Computed values

NiAs-type titanium monosulfide, [11-20]–[1-100] shear strain: +3% / PET-OMat-S (machine-learned potential) (remark: without LO-TO splitting) / highest Γ-point phonon frequency 367 cm^-1
TiCu3 [Fm-3m, #225], at the lattice parameters of VCu3 / DFT (LDA) / near-Fermi-level density of states (DOS, window half-width ≈ 0.2 eV) 0.702 states/eV per atom / average Fermi velocity 3.402 10⁵ m/s